Computed values

Task: estimate the SOGGA result for a (010)-cut slab of Ba1 Ir2 Sn2 (about 12 Å thick (on the ordered crystal's own axes), with Ge for the outermost Sn).
Answer: work function 3.8 eV

Q: What does r²SCAN+SOC give for Ru4 V5 W1(110) surface in P4/mmm, #123 (6.3 Å film)?
A: The work function is 4.8 eV.

Task: estimate the HSE06 result for Au1 Ca1 Zn3(100) surface in I4mm, #107 (4.1 Å film).
Answer: work function 3.4 eV

Task: estimate the HISS result for a (11-20)-cut slab of Au1 Ge1 La1 (about 9 Å thick (on the ordered crystal's own axes), with Cd for the outermost Au).
Answer: work function 4.2 eV

Q: What does PBEsol give for the (100) surface of Ti4VIr3 in I4/mmm (8.7 Å film)?
A: The work function is 4.5 eV.

Q: What does r2SCAN give for Cu5 Ni1 Pt4(100) surface in C2/m, #12 (13.0 Å film) (remark: doubtful)?
A: The work function is 5.0 eV.

Q: What does HSE12s give for La3 Mn2 N5(010) surface in Immm, #71 (5.6 Å film) (remark: not the ground state; doubtful: this k-mesh is coarse for a metal)?
A: The work function is 3.2 eV.

Q: What does SG4 give for a (001)-cut slab of Ga2 Ni2 Sr1 (about 9 Å thick (on the ordered crystal's own axes), with Pt for the outermost Ni)?
A: The work function is 3.8 eV.

Q: What does r2SCAN give for Cu1 Ga2 Pd3(010) surface in Ibam, #72 (6.6 Å film)?
A: The work function is 4.8 eV.

Q: What does r2SCAN give for Ru3 W1(100) surface in I4/mmm, #139 (3.8 Å film)?
A: The work function is 4.5 eV.

Q: What does PBEsol give for a (110)-cut slab of strontium fluorotitanate (SrTiF<sub>6</sub>) (about 9 Å thick (on the ordered crystal's own axes), with H for the outermost F)?
A: The work function is 4.7 eV.

Q: What does r²SCAN+rVV10 give for a sheet of HfZr2STe5 in Cm (2 layers) (remark: doubtful)?
A: The work function is 5.0 eV.

Task: estimate the HSE06 result for the (010) surface of PdAuAg4 in C2/m (4.1 Å film).
Answer: work function 4.5 eV

Q: What does PBEsol give for Nb1 Pd1(100) surface in C2/m, #12 (18.1 Å film)?
A: The work function is 4.5 eV.

Q: What does MGGAC give for the (001) surface of W4AlSe8 in F-43m (15.2 Å film)?
A: The work function is 4.8 eV.

Q: What does MS1 give for Ba1 Cu1 Sr2(11-20) surface in R-3m, #166 (8.7 Å film)?
A: The work function is 2.4 eV.

Q: What does PBEsol give for C5 Ta3 V2(110) surface in I4/mmm, #139 (6.5 Å film)?
A: The work function is 3.7 eV.

Task: estimate the SOGGA result for Co1 Ni5 Zn6(010) surface in Cmmm, #65 (11.6 Å film).
Answer: work function 4.7 eV

Q: What does r2SCAN give for Ag1 Sc6 Te2(10-10) surface in P-62m, #189 (20.2 Å film)?
A: The work function is 3.5 eV.

Task: estimate the r2SCAN result for Cu1 Pd2 Zr1(001) surface in Pmmn, #59 (9.7 Å film).
Answer: work function 3.8 eV

Q: What does MS1 give for a (100)-cut slab of La3 Pt1 Te2 (about 9 Å thick (on the ordered crystal's own axes), with Se for the outermost Te)?
A: The work function is 2.7 eV.

Q: What does r2SCAN give for the (001) surface of Ag2PO4 in Fddd (8.9 Å film)?
A: The work function is 6.9 eV.

Task: estimate the WC result for the (101) surface of Ca3Mg4 in I4/mmm (7.4 Å film).
Answer: work function 2.1 eV

Task: estimate the PBEsol result for the (001) facet of vanadium(III) oxyfluoride (VOF) in P4<sub>1</sub>2<sub>1</sub>2, #92 (9.1 Å film).
Answer: work function 3.4 eV